a-InGaZnO4 (6.9 OH/nm²), C atom (bonded to 2 H, C and In) of intact adsorbed (3-dimethylaminopropyl)dimethylindium, adsorbate coverage of 0.86 per nm²; r²SCAN on r²SCAN+rVV10 geometries (remark: one small patch, and a learned potential made the glass; the surface is metastable, as it has a lower form; partly dissociated, with a bond stretched by over 18%; a bond of the surface opens); ground-state Bader charge of C -0.33 e; final-state Bader charge of C, including the core-hole charge -1.11 e; adsorbate Bader electron gain in the core-hole state (overstates charge transfer) 0.11